formula, theory, remark, migration barrier of the Cu self-interstitial (along [55-2]) [eV]
Cu self-diffusion along the Σ27 (115)[1-10] symmetric tilt grain boundary in fcc Cu, r2SCAN, this method missed its lab check; may depend on the cell's width, 0.68